Compound, Space group, Theory, Remark, Complexity factor of the holes in HSE06, "Hole mass in HSE06, in the lightest direction [mₑ]", "Hole mass in HSE06, in the heaviest direction [mₑ]", "Least vertical distance from the holes' band to the next, near its edge, in HSE06 [eV]", Assured complexity factor of the holes in HSE06, Assured density-of-states mass of the holes in HSE06 [mₑ]
AgCd2GaO4, No. 121, hybrid DFT (HSE06), -, 4.0, 2.07, 28.01, 0.69, 4.0, 6.32
AuSiP, No. 160, hybrid DFT (HSE06), -, 33.0, 0.60, 1.01, 0.12, 7.8, 2.60
chalcopyrite ZnSnP2, I-42d, hybrid DFT (HSE06), -, 1.9, 0.46, 0.50, 0.01, 1.9, 0.73
Ag2In2Se3S, C2, hybrid DFT (HSE06), -, 1.0, 0.32, 1.14, 0.08, 1.0, 0.59
PrRuO3, No. 62, hybrid DFT (HSE06), without spin-orbit coupling, 4.2, 2.49, 10.84, 0.01, 3.6, 7.03
BaYAgTe3, No. 63, hybrid DFT (HSE06), -, 1.0, 0.25, 0.78, 0.13, 1.0, 0.36
Zn2As2O7, No. 12, hybrid DFT (HSE06), -, 1.7, 0.90, 6.79, 0.47, 1.7, 2.22
MgCdO2, No. 166, hybrid DFT (HSE06), -, 21.1, 0.72, 1.97, 0.00, 5.6, 5.06